{"formula": "a shorted capacitor of polar (Pca21) Hf0.5Zr0.5O2 (001) between HfN(001) electrodes", "case": "8 cation planes thick, ordered alloy, rock-salt HfN strained to fit the film, abrupt single-domain model, polarization counted from cubic fluorite", "xc": "LDA on r2SCAN+rVV10 geometries", "remark": "the same calculation in r2SCAN+rVV10 missed its lab check; includes any change in the interface's bonding", "n-type Schottky barrier for P away from the electrode relative to P toward it [eV]": 0.94}
{"formula": "(0001)-oriented wurtzite Al0.86Sc0.14N between short-circuited tantalum-terminated TaN(111) electrodes", "case": "8 cation layers thick, ordered alloy with minority cations in zigzag chains, rock-salt TaN strained to match the film, abrupt interfaces, single domain", "xc": "TASK on r2SCAN+rVV10 geometries", "remark": "the same calculation in r2SCAN+rVV10 missed its lab check; an electrode reconstructed; includes any change in the interface's bonding", "n-type Schottky barrier for P away from the electrode relative to P toward it [eV]": -0.18}
{"formula": "short-circuited Fe(001)/KNbO3(001)/Fe(001) capacitor with a tetragonal P4mm film", "case": "ferroelectric thickness 17 cation layers, KO terminal planes, bcc iron contacts strained to match the film, ideally abrupt interfaces, one domain", "xc": "PBEsol with a finer k-mesh on r2SCAN+rVV10 geometries", "remark": "the same calculation in r2SCAN+rVV10 missed its lab check; sensitive to the k-mesh; carriers spilled into the film in r2SCAN+rVV10, so barriers and fields reflect a pinned band edge, not the interface; includes any change in the interface's bonding", "n-type Schottky barrier for P away from the electrode relative to P toward it [eV]": 0.57}
{"formula": "(001)-oriented polar orthorhombic Hf0.5Zr0.5O2 (space group Pca2_1) between short-circuited (110)-oriented tungsten electrodes", "case": "8 cation planes thick, ordered alloy, bcc W strained to fit the film, abrupt single-domain model, polarization counted from cubic fluorite, with Sc in place of all the outermost cations and 1/2 O removed for each outermost cation at its top interface, at the top electrode", "xc": "r2SCAN+rVV10", "remark": "this method missed its lab check; includes any change in the interface's bonding", "n-type Schottky barrier for P away from the electrode relative to P toward it [eV]": 1.61, "effective screening length of the electrodes [Å]": 0.148}
{"formula": "orthorhombic (Pca2_1) ZrO2(001) ferroelectric capacitor with Ti-terminated TiN(111) electrodes at zero bias", "case": "8 cation planes thick, rock-salt TiN strained to fit the film, abrupt single-domain model, polarization counted from cubic fluorite, with 1/2 H added for each outermost cation at its top interface, at the bottom electrode", "xc": "TASK on r2SCAN+rVV10 geometries", "remark": "the same calculation in r2SCAN+rVV10 missed its lab check; a band edge is near the Fermi level in r2SCAN+rVV10, so carriers may spill into the film; electrons in the film probably pin an interface's barrier; includes any change in the interface's bonding", "n-type Schottky barrier for P away from the electrode relative to P toward it [eV]": 0.91}
{"formula": "wurtzite Al0.67Sc0.33N(0001) thin-film capacitor with its top and bottom Mo(110) electrodes shorted together", "case": "8 cation planes thick, ordered alloy with zigzag chains of the rarer cation, at -2% biaxial strain, bcc Mo strained to fit the film, abrupt single-domain model", "xc": "RPBE on r2SCAN+rVV10 geometries", "remark": "the same calculation in r2SCAN+rVV10 missed its lab check; the electrode is strained by up to 6.3%; includes any change in the interface's bonding", "n-type Schottky barrier for P away from the electrode relative to P toward it [eV]": -0.61}
{"formula": "a shorted capacitor of polar (Pca21) Hf0.5Zr0.5O2 (111) between Rh(111) electrodes", "case": "6 cation planes thick, ordered alloy, fcc Rh strained to fit the film, abrupt single-domain model, polarization counted from cubic fluorite, with 1/2 H added for each outermost cation at its top interface, at the top electrode", "xc": "LDA on r2SCAN+rVV10 geometries", "remark": "the same calculation in r2SCAN+rVV10 missed its lab check; includes any change in the interface's bonding", "n-type Schottky barrier for P away from the electrode relative to P toward it [eV]": 0.00}
{"formula": "(0001)-oriented wurtzite Al0.67Sc0.33N between short-circuited titanium-terminated TiN(111) electrodes", "case": "8 cation planes thick, ordered alloy with zigzag chains of the rarer cation, rock-salt TiN strained to fit the film, single domain, with Ga in place of all the outermost cations at its top interface, at the bottom electrode", "xc": "PBEsol on r2SCAN+rVV10 geometries", "remark": "the same calculation in r2SCAN+rVV10 missed its lab check; the electrode is strained by up to 5.6%; an interface reacted; carriers spilled into the film in r2SCAN+rVV10, so barriers and fields reflect a pinned band edge, not the interface; includes any change in the interface's bonding", "n-type Schottky barrier for P away from the electrode relative to P toward it [eV]": -1.28}